| crystal | system | functional | remark | result |
|---|---|---|---|---|
| amorphous silicon oxycarbide with 9% C and no H (modelled as Si42C10O64) | reaction Si-O + CH3OH → Si-OCH3 + H-O of one molecule with one Si-O bond, at one 1.66 Å bond picked as typical, with the attacked Si bonded to 3 O and 1 C, and the leaving O to 2 Si at an angle of 129° to the bond, before the molecule comes | r2SCAN+rVV10 | the glass is a bond-switching model | Bader charge of the attacked Si 3.14 e; Bader charge of the leaving O -1.63 e |
| Si40O40N18C10H14 model of amorphous SiOCN with 11 at.% hydrogen | reaction Si-C + HBr → Si-Br + H-C of one molecule with one Si-C bond, before exposure to the molecule, at one typical 1.84 Å bond joining the target Si (neighbors: 1 O, 3 C) to the leaving C (neighbors: 2 H, 2 Si, angles to this bond 105°, 109° and 114°) | r2SCAN+rVV10 | the glass is a bond-switching model | Bader charge of the attacked Si 2.88 e; Bader charge of the leaving C -1.48 e |